Q: What does r2SCAN give for ScTaN2 (P63/mmc)?
A: The total magnetic moment per atom is 0.00 μ_B/atom.

Task: estimate the GW (G0W0 from r2SCAN) result for Ti$_{2}$GeO$_{6}$ (No. 72).
Answer: calculated energy band gap 6.69 eV

Q: What does r2SCANh give for Cs$_{3}$Al$_{2}$H$_{9}$ (No. 194)?
A: The volume is 17.9 Å³/atom.

Q: What does r2SCANh give for NiSnO$_{3}$ (No. 148)?
A: The calculated energy band gap is 3.14 eV.

Q: What does r2SCAN give for MgCo$_{6}$P$_{4}$ (No. 187)?
A: The modulus of rigidity is 101 GPa and the E-modulus is 261 GPa.

Q: What does r2SCAN give for MgIn$_{2}$Ga (No. 38)?
A: The heat of formation is -0.05 eV per atom.

Q: What does r2SCAN+rVV10 give for the (112) surface of Cr3N2 (I4/mmm)?
A: The γ$_{surf}$ is 2.81 J m⁻².

Q: What does r2SCAN+rVV10 give for SbTe$_{3}$ (No. 166)?
A: The volume is 33.0 Å³/atom.

Task: estimate the r2SCAN result for SrCO$_{3}$ (No. 194).
Answer: compression modulus 68 GPa
Measurements on SrCO3 (strontianite (aragonite type), Pnma) find a bulk modulus of 59 GPa (single crystal, 298 K, adiabatic, aggregate from single-crystal stiffnesses, Brillouin spectroscopy).

Q: What does r2SCAN+rVV10 give for ScIn$_{5}$S$_{4}$ (No. 58)?
A: The heat of formation is -0.79 eV per atom.

Q: What does r2SCAN+U give for NaCu$_{2}$O$_{2}$ (No. 12)?
A: The modulus of rigidity is 40 GPa and the E-modulus is 103 GPa.

Q: What does r2SCAN give for a MgCrS$_{2}$(11$\bar{3}$) slab (No. 15)?
A: The γ$_{surf}$ is 0.42 J m⁻².

Q: What does r2SCAN give for a MnFeAs(20$\bar{2}$1) slab (No. 189)?
A: The γ$_{surf}$ is 0.99 J m⁻².

Task: estimate the r2SCAN result for Nb5CuB3 (Pmc21).
Answer: density 7.99 g/cm3, E$_{compound}$ − E$_{competing}$ phases 34 meV atom⁻¹, E$_{coh}$ 6.63 eV per atom and total DOS at the Fermi energy 0.31 per eV per atom

Q: What does r2SCAN+rVV10 give for Mg$_{2}$Zn$_{2}$SiN$_{4}$ (No. 61)?
A: The volume is 11.2 Å³/atom.

Task: estimate the r2SCAN+rVV10 result for K2NbSe3 (P63/mcm).
Answer: heat of formation -1.16 eV per atom